Computed values

We ran DFT (r2SCAN) on Ti6Ge (P-6m2, hexagonal) and found that its volume is 16.6 Å³ per atom.
When an Au2ZnGa3(101) slab (P4/nmm, tetragonal) is calculated with DFT (r2SCAN), the work function is 4.40 eV.
We ran r2SCAN+U on CuNi2O3 (C2/m, monoclinic) and found that its magnetic moment is 0.00 μB per atom.
When a Cr4CoAl3(110) slab (P4/mmm, tetragonal) is calculated with DFT (r2SCAN), the work function is 4.80 eV.
We ran r2SCAN+rVV10 on Ta2Pt3Te5 (Pnma) (no spin) and found that its formation energy is -0.43 eV per atom.
We ran DFT (r2SCAN) on GaBAs2 (I-42d, tetragonal) and found that its bulk modulus is 100 GPa.
When Zr2Au3 (Cmcm, orthorhombic) (treated as non-magnetic) is calculated with DFT (r2SCAN), the formation energy is -0.58 eV per atom.
We ran DFT (r2SCAN) on Ca2MgMn2O2N2 (I4/mmm, tetragonal) and found that its volume is 12.6 Å³ per atom.